At the LDA on r²SCAN+rVV10 geometries level, an unsupported (101) nanosheet comprising 6 cationic layers of t-Hf0.5Zr0.5O2 (P42/nmc) (indices defined for lattice constants 3.6, 3.6, 5.2 Å, hafnium and zirconium occupying alternate planes, double-sided adsorption with 2 H2O per side in a 45 Å² cell) (remark: not checked against measurements) shows an E_form from bulk monoclinic P21/c and free molecular H2O at 0 K of 139.7 meV per cation.